gaseous SiMe3(NCO), name: (isocyanato)trimethylsilane by G0W0@ωB97X-D3(BJ)//ωB97X-D3(BJ) (remark: not checked against measurements) => electron binding energy of occupied level 11, numbered downward from the highest with degenerate levels taken together 22.4 eV, electron binding energy of occupied level 12, numbered downward from the highest with degenerate levels taken together 23.5 eV, electron binding energy of occupied level 13, numbered downward from the highest with degenerate levels taken together 28.7 eV, electron binding energy of occupied level 14, numbered downward from the highest with degenerate levels taken together 32.9 eV
zircon (ZrSiO4), oxygen–zirconium divacancy, charge 0, atom: O with 1 O at 1.49 Å, 1 Si at 1.71 Å and 1 Zr at 2.41 Å, 2.2 Å from the defect by PBEsol ΔSCF on r²SCAN geometries (remark: such values missed their lab check; less sure, as charge may have moved towards the hole) => O 1s core-level binding energy shift from the defect-free crystal 2.11 eV
the reaction SiCl2SiCl3* → SiCl3* + SiCl2* on Ni/Si-terminated NiSi(010) (axes b < a < c) by RPBE//rev-vdW-DF2 (remark: not checked against measurements) => reaction energy with each species adsorbed separately -1.04 eV
A-lanthanum(III) oxide, germanium-on-lanthanum substitution next to an yttrium-on-lanthanum substitution, charge 0, spin 1/2, about Cs symmetry, nucleus: Y with 7 O at 2.24 to 2.55 Å, part of the defect, 3.41 Å from the atom with the most spin by PBEsol on HSE06 geometries (remark: this charge is never the stable one) => atomic spin population (Voronoi partitioning) 0.005 electrons
h-boron nitride (space group P63/mmc), carbon-on-nitrogen substitution next to a magnesium-on-boron substitution, charge state 0, C1 symmetry, experimental lattice parameters by RPBE => average distance between the defect C atom and 2 neighboring B atoms 1.475 Å
5-coordinate surface site on α-AlF3(01-12), ligand transfer F* + Si(CH3)3(NMe2) → NMe2* + SiF(CH3)3, which hands NMe2 to a top Al atom (originally bonded to 5 F), 1.92 nm² surface cell by r²SCAN+rVV10 (remark: the product has a lower form) => zero-point correction to ΔEr, non-interacting reactants to non-interacting products -0.01 eV
Bi monomer at an A step (square microfacet) on Al(111) by transition-state theory on PBEsol with r²SCAN+rVV10's prefactor (remark: the same calculation in r2SCAN+rVV10 missed its lab check on barriers; only a scale, as the barrier is under 3 kT) => Γ_hop per path on the terrace at 400 °C 9e+10 s⁻¹
a-InGaZnO4, reaction Zn-O + HBr → Zn-Br + H-O of one molecule with one Zn-O bond, at one 1.92 Å bond chosen for a low-lying TS, where the attacked Zn has 4 O neighbors and the leaving O has 2 Ga and 1 Zn, at 122° and 123° to the bond by r²SCAN+rVV10 (remark: this method missed its lab check on reaction energies; a learned potential made the glass; other bonds change too; the search is unsure in glasses with a metal; the molecule falls apart with no barrier; the attacked bond doesn't fully break; includes a lasting rearrangement of the glass) => ΔG of reaction at 25 °C, 1 bar per gas 0.19 eV, ΔG of reaction at 400 °C, 1 bar per gas 0.81 eV, ΔG of reaction at 900 °C, 1 bar per gas 1.61 eV
amorphous In-Ga oxide (In:Ga = 1:5), O atom (bonded to 3 Ga; 2.88 Å from the defect) at an O vacancy with two H 4.0 and 5.8 Å away (charge +2; as one H on metal and a hydroxyl; the missing O was bonded to 3 Ga; the metals nearest to the vacant site are Ga at 2.1 Å, Ga at 2.2 Å, Ga at 2.6 Å, Ga at 2.8 Å and Ga at 3.0 Å) by r²SCAN (remark: such values missed their lab check; a learned potential made the glass; includes a lasting rearrangement of the glass) => NQCC C_Q for ¹⁷O 6.72 MHz, quadrupolar asymmetry 0.15
Mn at the coincidence interface of Ir(111) with N-terminated WC-type TaN(0001), most stable site, one solute atom per 1.02 nm², matched at 16:13 surface cells, rotated by 13.9°, TaN strained by 2.7% and 2.7% by r²SCAN (remark: an idealized interface, with no sites tried inside the TaN) => d_min(Mn-N) at the Mn solute 2.18 Å, d_min(Mn-Ir) at the Mn solute 2.55 Å, Bader partial charge of the Mn impurity atom 1.14 e, on-site moment of the Mn solute by Hirshfeld population analysis 3.74 μ_B, site volume of the Mn solute from Voronoi tessellation 14.1 Å^3
aluminium arsenide (space group F-43m), stretched equally in all directions within (111), thickness unconstrained by r²SCAN => elastic strain energy per atom under a biaxial strain of 12% 274.1 meV atom⁻¹, elastic strain energy per atom under a biaxial strain of 14% 355.2 meV atom⁻¹, elastic strain energy per atom under a biaxial strain of 16% 441.4 meV atom⁻¹, elastic strain energy per atom under a biaxial strain of 18% 531.3 meV atom⁻¹, elastic strain energy per atom under a biaxial strain of 20% 623.6 meV atom⁻¹, elastic strain energy per atom under a biaxial strain of 22% 717.3 meV atom⁻¹
4H-carborundum (space group P63mc), carbon-on-silicon antisite next to a carbon-on-silicon antisite, lowest-energy structure taken separately for each charge by r²SCAN (remark: one charge would lose its carrier to a band; not checked against measurements) => (2+/1+) CTL above the VBM -0.29 eV, rate of change with pressure of ET − EV for the (+2/+1) level -4 meV/GPa, pressure coefficient of the energy separation from the (+2/+1) level up to the CBM 6 meV/GPa
monoclinic zirconium oxide, nitrogen-on-oxygen substitution next to a nitrogen-on-oxygen substitution, charge -1, spin 1/2, on the O site with 4 Zr at a mean 2.21 Å and the O site with 4 Zr at a mean 2.21 Å, about Ci symmetry, nucleus: Zr with 6 O at 2.07 to 2.27 Å and 1 N at 2.27 Å, 2.27 Å from the atom with the most spin, mean of 2 alike by HSE (remark: this charge is never the stable one) => f-electron spin density integrated over the atomic PAW sphere 0.001 electrons
molybdenum hemicarbide (space group Pbcn), gallium interstitial by optB86b-vdW on r²SCAN geometries (remark: not checked against measurements) => Ga defect formation energy (reference: elemental bulk Ga) 4.44 eV
bare Si0.5Ge0.5(100), with buckled dimers (p(2×2)), one impact of a neutral 35 eV Ar atom, incident along the normal, aimed at a point 0.1 Å from the highest atom, which is Ge, on a line that passes 0.09 Å from Ge at the top and 1.84 Å from Ge 1.7 Å below the top, slab at 0 K, depths below the host's highest atom, negative above it by r²SCAN molecular dynamics (remark: one trajectory, not a mean) => change in potential energy ΔU at t = 85.1 fs 13.83 eV, change in potential energy ΔU at t = 461.9 fs 13.07 eV
Zr(NMe2)4 adsorbed on Ge(100)-(2×1), with one OH and one H on each dimer, and every OH on the same side of the row, coverage 0.78 per nm², intact by r²SCAN+rVV10 (remark: at best metastable, as a reacted form is lower in r2SCAN+rVV10) => deformation energy of the surface 0.16 eV, distortion energy of the adsorbate, E_dist,ads 0.49 eV, adsorbate-surface interaction energy E_int at the adsorbed geometry -1.98 eV, change in nonlocal dispersion energy on adsorption -0.67 eV